Relaxed structures from a DFT study of Ru(cyclo[CH2CHCHCHCHCH])(CO)3 adsorbed on Ru(10-15) precovered with 5.9 CO per nm²

They can include metastable forms and reference structures, such as a clean host or a free molecule. Learned potentials proposed many of the starting structures, and made any amorphous part.

A slab (C19H7O13Ru101), relaxed in rev-vdW-DF2 with the first 50 atoms held:
140
Lattice="14.2115 0 0 -6.4626 11.9131 0 0 0 25" pbc="T T F"
Ru 7.378 0.919 6
Ru 6.086 3.301 6
Ru 4.793 5.684 6
Ru 3.501 8.067 6
Ru 2.208 10.449 6
Ru 0.273 0.148 6.134
Ru -1.02 2.53 6.134
Ru -2.312 4.913 6.134
Ru -3.605 7.296 6.134
Ru -4.897 9.678 6.134
Ru 4.793 1.058 6.803
Ru 3.501 3.441 6.803
Ru 2.208 5.824 6.803
Ru 0.916 8.206 6.803
Ru -0.377 10.589 6.803
Ru 11.899 0.287 6.937
Ru 10.607 2.67 6.937
Ru 9.314 5.053 6.937
Ru 8.022 7.435 6.937
Ru 6.729 9.818 6.937
Ru 2.208 1.198 7.607
Ru 0.916 3.581 7.607
Ru -0.377 5.963 7.607
Ru -1.669 8.346 7.607
Ru -2.962 10.729 7.607
Ru 9.314 0.427 7.741
Ru 8.022 2.81 7.741
Ru 6.729 5.192 7.741
Ru 5.437 7.575 7.741
Ru 4.144 9.957 7.741
Ru -0.377 1.338 8.411
Ru -1.669 3.72 8.411
Ru -2.962 6.103 8.411
Ru -4.254 8.485 8.411
Ru -5.547 10.868 8.411
Ru 6.729 0.567 8.544
Ru 5.437 2.949 8.544
Ru 4.144 5.332 8.544
Ru 2.852 7.714 8.544
Ru 1.559 10.097 8.544
Ru 11.25 1.477 9.214
Ru 9.957 3.86 9.214
Ru 8.665 6.242 9.214
Ru 7.372 8.625 9.214
Ru 6.08 11.008 9.214
Ru 4.144 0.706 9.348
Ru 2.852 3.089 9.348
Ru 1.559 5.471 9.348
Ru 0.267 7.854 9.348
Ru -1.026 10.237 9.348
Ru 8.659 1.629 10
Ru 7.383 4.012 10.036
Ru 6.095 6.392 10.032
Ru 4.781 8.759 10.022
Ru 3.478 11.137 10.002
Ru 0.276 3.222 10.146
Ru -1.02 5.602 10.091
Ru -2.317 7.996 10.136
Ru 1.563 0.833 10.154
Ru -3.605 10.368 10.165
Ru 6.067 1.768 10.779
Ru 4.785 4.138 10.767
Ru 3.486 6.512 10.82
Ru 2.186 8.894 10.828
Ru 0.904 11.301 10.805
Ru 13.186 0.987 10.892
Ru 8.009 10.514 10.928
Ru 11.874 3.347 10.952
Ru 10.588 5.732 10.951
Ru 9.314 8.127 10.979
Ru 3.428 1.885 11.606
Ru 2.185 4.275 11.614
Ru 0.915 6.628 11.646
Ru -0.419 9.05 11.6
Ru -1.717 11.43 11.627
Ru 10.583 1.111 11.677
Ru 5.427 10.653 11.682
Ru 9.248 3.462 11.806
Ru 7.963 5.873 11.811
Ru 6.658 8.269 11.769
Ru 0.872 1.979 12.357
Ru -0.39 4.307 12.401
Ru -1.658 6.735 12.362
Ru -2.943 9.142 12.409
Ru -4.282 11.55 12.352
Ru 7.97 1.269 12.49
Ru 6.638 3.634 12.479
Ru 5.377 5.981 12.478
Ru 4.078 8.387 12.484
Ru 2.83 10.804 12.516
Ru 11.253 4.529 13.124
Ru 9.99 6.907 13.133
Ru 12.461 2.087 13.191
Ru 8.687 9.338 13.193
Ru 7.362 11.725 13.188
Ru 5.391 1.37 13.35
Ru 4.169 3.827 13.323
Ru 2.861 6.216 13.336
Ru 0.32 10.992 13.263
C 11.566 0.078 13.355
Ru 1.436 8.551 13.41
C -0.547 9.129 13.659
C 6.842 8.853 13.834
C 9.611 3.542 13.856
C 8.264 6.155 13.886
Ru 0.268 6.151 14.137
C 0.539 4.174 14.236
O 4.259 11.497 14.159
O -1.597 9.169 14.331
C -1.709 6.299 14.411
C 6.894 0.816 14.571
C 4.107 1.092 14.736
O 6.137 8.729 14.78
O 1.028 3.302 14.892
O 9.156 3.269 14.908
O 7.707 5.973 14.909
C -4.729 9.236 14.929
C 0.039 0.001 15.038
C 12.239 2.544 15.026
C 4.701 4.099 15.118
O -2.722 6.213 15.089
H 3.8 8.957 15.077
C 2.91 8.33 15.211
C 3.112 6.9 15.384
O 3.393 0.882 15.621
C 1.69 8.954 15.586
O 7.371 0.812 15.654
H 4.106 6.576 15.703
H 1.733 10.036 15.745
C 1.958 6.113 15.804
O -4.277 9.192 15.991
H 2.139 5.071 16.071
O 0.265 0.118 16.162
O 12.115 2.784 16.15
O 5.012 4.262 16.222
C 0.73 6.716 16.212
H -0.316 8.611 16.335
C 0.701 8.207 16.452
H 0.089 6.114 16.864
H 0.974 8.396 17.514

A slab (C19H7O13Ru101), relaxed in rev-vdW-DF2 with the first 50 atoms held:
140
Lattice="14.2115 0 0 -6.4626 11.9131 0 0 0 25" pbc="T T F"
Ru 7.378 0.919 6
Ru 6.086 3.301 6
Ru 4.793 5.684 6
Ru 3.501 8.067 6
Ru 2.208 10.449 6
Ru 0.273 0.148 6.134
Ru -1.02 2.53 6.134
Ru -2.312 4.913 6.134
Ru -3.605 7.296 6.134
Ru -4.897 9.678 6.134
Ru 4.793 1.058 6.803
Ru 3.501 3.441 6.803
Ru 2.208 5.824 6.803
Ru 0.916 8.206 6.803
Ru -0.377 10.589 6.803
Ru 11.899 0.287 6.937
Ru 10.607 2.67 6.937
Ru 9.314 5.053 6.937
Ru 8.022 7.435 6.937
Ru 6.729 9.818 6.937
Ru 2.208 1.198 7.607
Ru 0.916 3.581 7.607
Ru -0.377 5.963 7.607
Ru -1.669 8.346 7.607
Ru -2.962 10.729 7.607
Ru 9.314 0.427 7.741
Ru 8.022 2.81 7.741
Ru 6.729 5.192 7.741
Ru 5.437 7.575 7.741
Ru 4.144 9.957 7.741
Ru -0.377 1.338 8.411
Ru -1.669 3.72 8.411
Ru -2.962 6.103 8.411
Ru -4.254 8.485 8.411
Ru -5.547 10.868 8.411
Ru 6.729 0.567 8.544
Ru 5.437 2.949 8.544
Ru 4.144 5.332 8.544
Ru 2.852 7.714 8.544
Ru 1.559 10.097 8.544
Ru 11.25 1.477 9.214
Ru 9.957 3.86 9.214
Ru 8.665 6.242 9.214
Ru 7.372 8.625 9.214
Ru 6.08 11.008 9.214
Ru 4.144 0.706 9.348
Ru 2.852 3.089 9.348
Ru 1.559 5.471 9.348
Ru 0.267 7.854 9.348
Ru -1.026 10.237 9.348
Ru 8.674 1.613 10.013
Ru 7.381 3.999 10.03
Ru 6.088 6.39 10.018
Ru 4.781 8.767 9.992
Ru 3.491 11.135 9.988
Ru 1.545 0.851 10.12
Ru 0.27 3.224 10.137
Ru -1.021 5.608 10.136
Ru -2.315 8.003 10.123
Ru -3.606 10.373 10.11
Ru 6.071 1.759 10.784
Ru 4.785 4.134 10.782
Ru 3.485 6.518 10.775
Ru 2.182 8.896 10.758
Ru 0.905 11.295 10.759
Ru 11.889 3.366 10.928
Ru 10.59 5.756 10.929
Ru 9.293 8.112 10.935
Ru 8.007 10.498 10.919
Ru 13.174 0.988 10.95
Ru 3.466 1.876 11.581
Ru 2.175 4.249 11.622
Ru 0.871 6.655 11.585
Ru -0.405 9.014 11.587
Ru -1.695 11.427 11.623
Ru 10.588 1.082 11.681
Ru 9.317 3.445 11.728
Ru 6.705 8.293 11.7
Ru 5.395 10.641 11.709
Ru 7.975 5.862 11.819
Ru -0.361 4.366 12.327
Ru -1.677 6.833 12.333
Ru -3 9.189 12.315
Ru 0.862 2.037 12.376
Ru -4.251 11.536 12.432
Ru 7.98 1.258 12.475
Ru 6.676 3.583 12.511
Ru 5.378 6.037 12.5
Ru 4.116 8.399 12.548
Ru 2.813 10.817 12.565
Ru 9.994 6.998 13.148
Ru 8.674 9.326 13.111
Ru 12.537 2.218 13.203
Ru 11.35 4.598 13.161
Ru 7.39 11.644 13.221
Ru 4.105 3.776 13.346
Ru 2.811 6.102 13.318
Ru 0.212 10.944 13.308
Ru 5.451 1.387 13.363
Ru 1.497 8.517 13.379
C 7.313 5.858 13.855
Ru 8.773 4.534 14.097
C 10.328 3.169 14.151
C -3.759 11.508 14.271
O 6.417 6.457 14.433
C 4.497 8.555 14.409
C 3.139 11.245 14.387
C -0.255 1.293 14.461
H -1.129 6.79 14.474
O 10.822 2.163 14.657
C -2.137 6.393 14.725
C 1.556 7.007 14.704
C 0.192 9.36 14.655
C 7.462 10.386 14.695
C 4.47 2.434 14.844
C 6.322 0.313 14.881
C 3.785 5.139 14.86
C -3.18 7.368 15.017
H -2.896 8.416 15.141
C -2.206 5.072 15.263
C 7.807 3.577 15.432
H -1.254 4.547 15.402
O -3.507 11.428 15.398
O 0.132 1.732 15.493
C 9.774 6.886 15.477
O 4.707 8.636 15.539
O 3.326 11.483 15.501
O -0.45 9.158 15.624
O 1.083 6.603 15.707
H 8.995 7.607 15.746
O 7.391 9.913 15.765
C 9.63 5.512 15.942
O 6.529 0.334 16.036
O 4.161 2.272 15.964
O 4.02 5.313 15.995
O 7.293 3.11 16.35
C 10.95 4.859 16.326
H 10.827 3.796 16.568
H 8.86 5.419 16.715
H -2.891 5.344 17.255

A slab (C19H7O13Ru101), relaxed in rev-vdW-DF2 with the first 50 atoms held:
140
Lattice="14.2115 0 0 -6.4626 11.9131 0 0 0 25" pbc="T T F"
Ru 7.378 0.919 6
Ru 6.086 3.301 6
Ru 4.793 5.684 6
Ru 3.501 8.067 6
Ru 2.208 10.449 6
Ru 0.273 0.148 6.134
Ru -1.02 2.53 6.134
Ru -2.312 4.913 6.134
Ru -3.605 7.296 6.134
Ru -4.897 9.678 6.134
Ru 4.793 1.058 6.803
Ru 3.501 3.441 6.803
Ru 2.208 5.824 6.803
Ru 0.916 8.206 6.803
Ru -0.377 10.589 6.803
Ru 11.899 0.287 6.937
Ru 10.607 2.67 6.937
Ru 9.314 5.053 6.937
Ru 8.022 7.435 6.937
Ru 6.729 9.818 6.937
Ru 2.208 1.198 7.607
Ru 0.916 3.581 7.607
Ru -0.377 5.963 7.607
Ru -1.669 8.346 7.607
Ru -2.962 10.729 7.607
Ru 9.314 0.427 7.741
Ru 8.022 2.81 7.741
Ru 6.729 5.192 7.741
Ru 5.437 7.575 7.741
Ru 4.144 9.957 7.741
Ru -0.377 1.338 8.411
Ru -1.669 3.72 8.411
Ru -2.962 6.103 8.411
Ru -4.254 8.485 8.411
Ru -5.547 10.868 8.411
Ru 6.729 0.567 8.544
Ru 5.437 2.949 8.544
Ru 4.144 5.332 8.544
Ru 2.852 7.714 8.544
Ru 1.559 10.097 8.544
Ru 11.25 1.477 9.214
Ru 9.957 3.86 9.214
Ru 8.665 6.242 9.214
Ru 7.372 8.625 9.214
Ru 6.08 11.008 9.214
Ru 4.144 0.706 9.348
Ru 2.852 3.089 9.348
Ru 1.559 5.471 9.348
Ru 0.267 7.854 9.348
Ru -1.026 10.237 9.348
Ru 8.665 1.624 9.992
Ru 7.382 4.013 10.031
Ru 6.095 6.389 10.027
Ru 4.781 8.758 10.02
Ru 3.478 11.134 9.998
Ru 0.279 3.222 10.145
Ru -1.023 5.61 10.096
Ru -2.315 7.995 10.139
Ru 1.568 0.846 10.158
Ru -3.606 10.364 10.162
Ru 6.075 1.773 10.776
Ru 4.785 4.131 10.771
Ru 3.487 6.514 10.813
Ru 2.19 8.894 10.826
Ru 0.901 11.294 10.801
Ru 13.189 0.985 10.894
Ru 11.866 3.346 10.944
Ru 10.595 5.731 10.949
Ru 7.997 10.508 10.938
Ru 9.312 8.126 10.979
Ru 2.19 4.271 11.615
Ru 0.92 6.628 11.647
Ru -0.411 9.058 11.615
Ru -1.695 11.416 11.604
Ru 10.582 1.108 11.675
Ru 3.461 1.876 11.679
Ru 5.423 10.646 11.676
Ru 9.256 3.46 11.776
Ru 7.963 5.869 11.806
Ru 6.649 8.263 11.768
Ru 8.015 1.266 12.442
Ru 0.835 2.003 12.374
Ru -0.417 4.316 12.38
Ru -1.658 6.738 12.389
Ru -2.944 9.12 12.415
Ru -4.329 11.538 12.383
Ru 6.659 3.637 12.472
Ru 5.384 5.976 12.474
Ru 4.076 8.386 12.483
Ru 2.812 10.808 12.528
Ru 11.222 4.529 13.138
Ru 9.979 6.906 13.126
Ru 12.452 2.089 13.188
Ru 8.663 9.313 13.188
Ru 0.319 10.992 13.249
Ru 7.307 11.704 13.19
Ru 4.188 3.847 13.345
Ru 2.88 6.21 13.333
C 11.548 0.071 13.356
Ru 5.51 1.399 13.369
Ru 1.436 8.54 13.414
C 3.648 0.885 13.62
C -0.547 9.164 13.679
C 9.666 3.439 13.849
C 6.834 8.762 13.839
C 8.284 6.079 13.876
C 0.62 4.136 14.144
Ru 0.322 6.098 14.142
O 4.236 11.494 14.159
O -1.614 9.167 14.327
O 2.831 0.339 14.356
C -1.654 6.153 14.406
O 1.147 3.194 14.685
O 9.186 3.034 14.849
O 6.156 8.617 14.801
O 7.767 5.852 14.912
C -4.732 9.116 14.907
C 12.344 2.51 15.042
C 6.167 1.027 15.115
C 4.753 4.053 15.138
O -2.623 5.872 15.102
H 3.822 8.905 15.076
C 7.67 11.739 15.061
C 2.929 8.283 15.21
C 3.127 6.853 15.39
C 1.709 8.912 15.581
H 4.121 6.529 15.71
H 1.76 9.995 15.738
C 1.97 6.07 15.816
O -4.273 9.023 15.964
H 2.15 5.028 16.089
O 6.519 0.808 16.199
O 12.28 2.736 16.173
O 5.076 4.185 16.243
C 0.745 6.681 16.221
O -6.353 11.774 16.198
H -0.298 8.577 16.33
C 0.718 8.173 16.451
H 0.094 6.085 16.867
H 0.99 8.368 17.512

A slab (C19H7O13Ru101), relaxed in rev-vdW-DF2 with the first 50 atoms held:
140
Lattice="14.2115 0 0 -6.4626 11.9131 0 0 0 25" pbc="T T F"
Ru 7.378 0.919 6
Ru 6.086 3.301 6
Ru 4.793 5.684 6
Ru 3.501 8.067 6
Ru 2.208 10.449 6
Ru 0.273 0.148 6.134
Ru -1.02 2.53 6.134
Ru -2.312 4.913 6.134
Ru -3.605 7.296 6.134
Ru -4.897 9.678 6.134
Ru 4.793 1.058 6.803
Ru 3.501 3.441 6.803
Ru 2.208 5.824 6.803
Ru 0.916 8.206 6.803
Ru -0.377 10.589 6.803
Ru 11.899 0.287 6.937
Ru 10.607 2.67 6.937
Ru 9.314 5.053 6.937
Ru 8.022 7.435 6.937
Ru 6.729 9.818 6.937
Ru 2.208 1.198 7.607
Ru 0.916 3.581 7.607
Ru -0.377 5.963 7.607
Ru -1.669 8.346 7.607
Ru -2.962 10.729 7.607
Ru 9.314 0.427 7.741
Ru 8.022 2.81 7.741
Ru 6.729 5.192 7.741
Ru 5.437 7.575 7.741
Ru 4.144 9.957 7.741
Ru -0.377 1.338 8.411
Ru -1.669 3.72 8.411
Ru -2.962 6.103 8.411
Ru -4.254 8.485 8.411
Ru -5.547 10.868 8.411
Ru 6.729 0.567 8.544
Ru 5.437 2.949 8.544
Ru 4.144 5.332 8.544
Ru 2.852 7.714 8.544
Ru 1.559 10.097 8.544
Ru 11.25 1.477 9.214
Ru 9.957 3.86 9.214
Ru 8.665 6.242 9.214
Ru 7.372 8.625 9.214
Ru 6.08 11.008 9.214
Ru 4.144 0.706 9.348
Ru 2.852 3.089 9.348
Ru 1.559 5.471 9.348
Ru 0.267 7.854 9.348
Ru -1.026 10.237 9.348
Ru 8.674 1.613 10.013
Ru 7.381 3.998 10.03
Ru 6.088 6.39 10.018
Ru 4.781 8.767 9.992
Ru 3.491 11.135 9.988
Ru 1.545 0.851 10.12
Ru 0.27 3.224 10.137
Ru -1.021 5.608 10.136
Ru -2.315 8.003 10.124
Ru -3.606 10.373 10.111
Ru 6.071 1.759 10.784
Ru 4.785 4.134 10.782
Ru 3.485 6.518 10.775
Ru 2.182 8.896 10.759
Ru 0.904 11.295 10.759
Ru 11.889 3.366 10.928
Ru 10.59 5.757 10.929
Ru 9.293 8.112 10.935
Ru 8.007 10.498 10.918
Ru 13.174 0.987 10.95
Ru 3.466 1.876 11.581
Ru 2.175 4.249 11.622
Ru 0.871 6.655 11.585
Ru -0.406 9.014 11.587
Ru -1.695 11.427 11.623
Ru 10.588 1.082 11.68
Ru 9.317 3.445 11.729
Ru 6.705 8.293 11.7
Ru 5.394 10.641 11.709
Ru 7.975 5.862 11.819
Ru -0.36 4.365 12.327
Ru -1.677 6.833 12.333
Ru -3 9.189 12.315
Ru 0.862 2.037 12.374
Ru -4.251 11.537 12.433
Ru 7.979 1.258 12.475
Ru 6.676 3.583 12.512
Ru 5.378 6.037 12.5
Ru 4.116 8.399 12.548
Ru 2.813 10.816 12.565
Ru 9.994 6.997 13.147
Ru 8.674 9.326 13.112
Ru 12.539 2.217 13.203
Ru 11.351 4.598 13.16
Ru 7.39 11.644 13.221
Ru 4.106 3.776 13.345
Ru 2.811 6.101 13.317
Ru 0.212 10.944 13.308
Ru 5.45 1.386 13.363
Ru 1.496 8.517 13.379
C 7.314 5.862 13.853
C 10.326 3.166 14.145
Ru 8.774 4.537 14.096
C -3.762 11.512 14.273
O 6.416 6.459 14.432
C 4.497 8.558 14.408
C 3.134 11.245 14.388
C -0.259 1.288 14.468
H -1.13 6.788 14.477
O 10.82 2.159 14.649
C -2.136 6.387 14.728
C 1.556 7.007 14.704
C 0.188 9.357 14.651
C 7.464 10.384 14.694
C 4.469 2.433 14.844
C 6.317 0.311 14.882
C 3.784 5.138 14.86
C -3.184 7.357 15.02
H -2.903 8.406 15.146
C -2.2 5.065 15.263
C 7.8 3.578 15.424
H -1.247 4.542 15.399
O -3.514 11.435 15.401
O 0.127 1.727 15.5
C 9.774 6.869 15.484
O 4.707 8.639 15.539
O 3.319 11.482 15.503
O -0.458 9.155 15.618
O 1.083 6.603 15.707
H 8.99 7.586 15.751
O 7.395 9.913 15.765
C 9.636 5.497 15.95
O 6.522 0.33 16.037
O 4.159 2.271 15.963
O 4.018 5.311 15.995
O 7.282 3.108 16.338
C 10.959 4.846 16.327
H 10.839 3.78 16.565
H 8.868 5.397 16.723
H -2.883 5.327 17.257
